tetragonal BaFe$_2$As$_2$ (100) (5.9 Å thin film) was studied in DFT-PBE (remark: doubtful), where its surface energy equals 1.3 J/m².
Al replacing Sn in ordered Sn$_{0.5}$Ge$_{0.5}$S$_{0.5}$Te$_{0.5}$ (R3m, #160) (1 in every 7 substituted) was studied in DFT-PBE, where its calculated widest gap near the Fermi level equals 0.317 eV and its calculated gap between filled and empty levels equals 0.000 eV.
Al substituting for Si in GeSi2N4 (I-42d) (1 in 8) was studied in DFT-PBEsol, where its lattice constant a equals 6.582 Å, its lattice constant c equals 6.666 Å, its mean distance from the doped site to its 4 nearest neighbours equals 1.859 Å and its change in volume per atom equals 1.575 %.
Within DFT-PBEsol, Th$_8$Cd$_3$Cu (P422, #89) is found to have a bulk modulus of 75 GPa.
ordered Mg$_{0.75}$Zn$_{0.25}$Se (R-3m, #166) was studied in PET-MAD-S 1.6 (machine-learned potential), where its shear modulus (Hill average) equals 36.98 GPa, its Young's modulus (Hill average) equals 94.04 GPa, its elastic constant C11 equals 122.3 GPa, its elastic constant C12 equals 45.71 GPa, its elastic constant C13 equals 37.77 GPa and its elastic constant C33 equals 130.3 GPa.
Within DFT-PBEsol, B11 TiAg (100) (5.7 Å thin film) is found to have a surface energy of 1.8 J/m².
Experiment gives BN (cubic, F-43m) an electron affinity of -0.3 eV. w-BN (11-20) (10.2 Å thin film) was studied in DFT-PBEsol, where its electron affinity equals 2.8 eV.
Within HSE06@PBE, LaYZr$_2$O$_7$ (Imma, #74) is found to have a calculated band gap of 5.2 eV.